Calculated properties

* C14 ZrMn2 [P63/mmc], -0.75% uniaxial strain along [11-20]: GGA-PBEsol density of states within about 0.4 eV of the Fermi level 1.289 states/eV per atom, spin polarisation near the Fermi level 11.40 %, largest spin moment on one atom 0.859 μB, energy relative to the unstrained cell 0.299 meV/atom, uniaxial stress, positive in tension -0.802 GPa
* Li₂Sn₅ [P4/mbm]: GGA-PBEsol (remark: doubtful: the k-mesh, or the interpolation on it, may be too coarse) density of states within about 0.4 eV of the Fermi level 0.332 states/eV per atom
* HfTa₅C₆ [P3̄m1]: GGA-PBE density of states within about 0.4 eV of the Fermi level 0.298 states/eV per atom
* SnCd₅O₆ [P31m]: GGA-PBEsol density of states within about 0.4 eV of the Fermi level 0.110 states/eV per atom